formula	functional	electron barrier from the first layer into the second [eV]	hole barrier from the first layer into the second [eV]	calculated first layer's gap [eV]	calculated second layer's gap [eV]
InAs/Al0.625Ga0.375As0.375Sb0.625 on InP(001)	HSE06 + SOC	1.18	-0.116	0.319	1.38
In$_{0.8125}$Ga$_{0.1875}$As$_{0.875}$Sb$_{0.125}$/Al$_{0.875}$Ga$_{0.125}$As$_{0.125}$Sb$_{0.875}$ interface, strained to InAs (001)	HSE06 + SOC	1.34	-0.0519	0.177	1.47